Compound; Case; Functional; Remark; Result
melt-quenched amorphous InGaZnO4 (quench rate 270 K/ps); "O atom (bonded to 1 In, 1 Ga and 1 Zn; 2.58 Å from the defect) at interstitial H (charge -1; as H on metal; nearest metals Zn at 1.6 Å, In at 2.1 Å, Ga at 2.3 Å, Ga at 2.9 Å and Ga at 3.0 Å)"; r2SCAN; "not checked against measurements; a learned potential made the glass; usually not the lowest form at this charge; without the cell's charged background, about 0.2 eV higher per unit of positive charge; with the core hole its sign may differ"; "initial-state O 1s binding-energy shift (relative to its element's mean in the defect-free film) 0.14 eV; initial-state O 1s binding-energy shift (relative to the same atom without the defect) -0.32 eV"
fluorinated (-111) surface of monoclinic HfO2 with 18.3 fluorine atoms per square nanometer; one impact of a neutral 25 eV Ar atom, incident along the normal, aimed at a point 0.1 Å from the highest atom, which is F, on a line that passes 0.08 Å from F 1.8 Å above the top and 0.69 Å from Hf at the top, slab at 0 K, depths below the host's highest atom, negative above it; r2SCAN molecular dynamics; one trajectory, not a mean; depth of the projectile (at 97.9 fs) -3.33 Å
α-cristobalite SiO2(101) terminated by 4.9 non-geminal single silanol groups per nm²; reaction O-H* + MgCp2 → O-Mg(C5H5)* + CpH (first ligand exchange), in-plane supercell area 1.63 nm²; RPBE//r2SCAN+rVV10; not checked against measurements; "adsorption energy before reaction (negative if bound) 0.27 eV; reaction energy (from the separated reactants to the separated products) -0.13 eV; reaction energy (from the separated reactants to the separated products, at the best site found) -0.58 eV; reaction energy (from the separated reactants to the adsorbed products, before desorption) -0.07 eV; desorption energy of the gaseous product -0.06 eV"
conversion of Ru(CH2CHCHCH2)(CO)3(g) + 3/4 CH3CH2OH(g) to Ru(s) + 1/4 CH2CHCHCH2(g) + 3/4 CH3CHO(g) + 3 CH2CO(g); -; ωB97M-V with measured sublimation enthalpies; this method missed its lab check; reaction enthalpy at 298 K 2.65 eV